Calculated properties

When Mg13Cd2Zn3Ni3O21 (Cm) is calculated with r²SCAN+U, the formation energy is -2.39 eV/atom. We ran r²SCAN+rVV10 on Na₃PbTe (R3̄m) and found that its formation energy is -0.72 eV/atom. We ran DFT-r2SCAN on GaGeSi2N5 (Cm) and found that its formation energy is -0.71 eV/atom. When Cu₂Mo₂S₅ (P2₁/c) is calculated with r²SCAN+rVV10, the formation energy is -0.69 eV/atom. When BiRh₃S₆ (P1̄) is calculated with r²SCAN+rVV10, the formation energy is -0.57 eV/atom. We ran r²SCAN+rVV10 on Hf₂CO₂ (P3̄m1) and found that its formation energy is -2.61 eV/atom. We ran r²SCAN+U on Cu₂MoO₅ (I4₁/a) and found that its formation energy is -1.32 eV/atom. When WNi3P5 (C2/m) is calculated with r²SCAN+rVV10, the formation energy is -0.36 eV/atom. We ran DFT-r2SCAN on TaGa₇ (P4/mmm) (ISPIN = 1) and found that its formation energy is -0.02 eV/atom. We ran DFT-r2SCAN on Ti2Fe3Al (P63/mmc) and found that its formation energy is -0.31 eV/atom. We ran DFT-r2SCAN on LuGa3O6 (P21/c) and found that its formation energy is -2.49 eV/atom. When Co₂MnSiO₆ (R3) is calculated with r²SCAN+U, the formation energy is -1.99 eV/atom. We ran r²SCAN+rVV10 on HfIrSiTe₆ (P2/m) and found that its formation energy is -0.47 eV/atom. When SrIrIn (P4/nmm) is calculated with DFT-r2SCAN, the formation energy is -0.42 eV/atom. When YNiTiS5 (P3) is calculated with r²SCAN+rVV10, the formation energy is -1.37 eV/atom. When Mn₃B₂ (Cmmm) is calculated with DFT-r2SCAN, the formation energy is -0.30 eV/atom. We ran DFT-r2SCAN on In₂WN₄ (Imma) and found that its formation energy is -0.18 eV/atom. We ran DFT-r2SCAN on Ga₂HfO₃ (C2/m) and found that its formation energy is -2.15 eV/atom. When Co5SiP2 (Pbam) is calculated with r²SCAN+rVV10, the formation energy is -0.26 eV/atom. When Th₂IrCd (Cmcm) is calculated with DFT-r2SCAN, the formation energy is -0.47 eV/atom. When Zr₂Mn₃Ga (R3̄m) is calculated with DFT-r2SCAN, the formation energy is -0.30 eV/atom. We ran DFT-r2SCAN on Zn₃GaN₃ (P2₁/c) and found that its formation energy is -0.17 eV/atom. When NiIn₂Sb₃ (C2/c) is calculated with r²SCAN+rVV10, the formation energy is -0.13 eV/atom. When BiGaO₃ (Pmc2₁) is calculated with DFT-r2SCAN, the formation energy is -1.65 eV/atom. When rubidium ferrite (Cc) is calculated with r²SCAN+U, the formation energy is -1.78 eV/atom. We ran r²SCAN+rVV10 on Zr₂AlSb₂ (P2₁) and found that its formation energy is -0.68 eV/atom. We ran r²SCAN+U+rVV10 on MnInO(AsO4) (Pnma) and found that its formation energy is -1.78 eV/atom. As measured, CaZrO3 (perovskite, Pnma) has a formation enthalpy of -1766.9 kJ/mol (298.15 K). We ran DFT-r2SCAN on calcium zirconate (R3c) and found that its formation energy is -3.58 eV/atom. When La₃O₄ (P3̄m1) is calculated with DFT-r2SCAN, the formation energy is -3.50 eV/atom. When In₃SbS₄ (Pnma) is calculated with DFT-r2SCAN, the formation energy is -0.64 eV/atom. When Ba3O2(O2) (P63/mmc) is calculated with DFT-r2SCAN, the formation energy is -2.39 eV/atom. When Cr₂Se₂S (P2₁/m) is calculated with r²SCAN+rVV10, the formation energy is -0.91 eV/atom.